Calculated properties

With r2SCAN+rVV10, we obtain for the NiAu₄Cu₅(110) surface (P4/mmm) (7.9 Å slab) a surface energy of 1.7 J/m².

With PBEsol, we obtain for the Zr₃Ir₂AuAl₃(101̄0) surface (P6̄2m) (6.3 Å slab) a surface energy of 2.3 J/m².

With vdW-DF2, we obtain for the Mg₃Y₃PdCu₂(101̄0) surface (P6̄2m) (19.2 Å slab) (remark: doubtful: it includes the strain energy of another functional's geometry) a surface energy of 1.2 J/m².

Calculations on the CoIn₂(101) surface (I4/mcm) (8.4 Å slab) with LDA (remark: doubtful: it includes the strain energy of another functional's geometry) yield a surface energy of 1.1 J/m².

Calculations on the Ti₅Ru₄Cu(110) surface (P4/m) (14.4 Å slab) with HISS (remark: doubtful: it includes the strain energy of another functional's geometry) yield a surface energy of 3.2 J/m².

With SevenNet-l3i5 (machine-learned potential), we obtain for the (001) surface of CaCo4In6 (I-42m) (9.5 Å film) a surface energy of 0.7 J/m².

Calculations on the Zr₂PdGe₂(100) surface (P4/mbm) (9.9 Å slab) with r2SCAN+D3(BJ)-ATM yield a surface energy of 2.1 J/m².

Calculations on the ScSbSe(110) surface (P4/nmm) (10.7 Å slab) with HISS (remark: doubtful: it includes the strain energy of another functional's geometry) yield a surface energy of 0.4 J/m².

With HSE06, we obtain for the (010) surface of CoCu3 (C2/m) (7.4 Å film) (remark: doubtful: it includes the strain energy of another functional's geometry) a surface energy of 1.5 J/m².

Calculations on the Ca₃Pd₂As₄(110) surface (C2/m) (8.1 Å slab) with r2SCAN yield a surface energy of 0.8 J/m².

With r2SCAN+SOC, we obtain for the AcZn₂VN₄(100) surface (I4̄2m) (10.7 Å slab) (remark: doubtful: it includes the strain energy of another functional's geometry) a surface energy of 1.3 J/m².

With PBEsol, we obtain for the Ti₃Cu₂(110) surface (I4/mmm) (8.7 Å slab) a surface energy of 1.9 J/m².